{"formula": "SnAu2F8", "case": "Hg substituting for Au in a sheet, 1 in 6", "xc": "HSE12s", "remark": "doubtful", "calculated widest DOS gap near the Fermi level E_F [eV]": 2.317}
{"formula": "Y2CoZn", "sg": "Fm-3m", "case": "(110) surface, 9.6 Å film", "xc": "DFT (PBEsol)", "surface energy σ [J m-2]": 1.2}
{"formula": "La8P4SeS2", "sg": "C2/m", "xc": "DFT (PBEsol)", "formation energy per atom [eV/atom]": -1.7}
{"formula": "BaScAs(101) surface", "sg": "P4/nmm", "case": "slab thickness = 11.9 Å", "xc": "optB88-vdW", "near-Fermi-level density of states (DOS, window half-width ≈ 0.2 eV) [states/eV per atom]": 1.136}